DFT results

MgZnO2 (Pmn21) by rigid-ion Morse (force field) → shear modulus (Hill average) 34.21 GPa, Young's modulus (Hill average) 94.58 GPa
Mg3PdCu8 (P-4m2) by MACE-MPA-0 (machine-learned potential) → shear modulus (Hill average) 44.30 GPa, Young's modulus (Hill average) 115.1 GPa, elastic constant C11 159.5 GPa, elastic constant C12 57.75 GPa, elastic constant C13 71.62 GPa, elastic constant C33 140.9 GPa